Calculated properties

When the lanthanum scandium oxide LaSc<sub>5</sub>O<sub>9</sub> in Cm (ε_[010] = -0.8%, uniaxial) is calculated with r²SCAN, the volume is 12.0 Å³/atom. We ran rev-vdW-DF2 on TaNiTi<sub>2</sub> intermetallic in P4/mmm and found that its volume is 15.4 Å³/atom.